First-principles data

crystal  space group  theory  density [g/cc]  atomization energy per atom [eV atom⁻¹]
Sc2SeS2  No. 71  r2SCAN+rVV10  3.44  5.58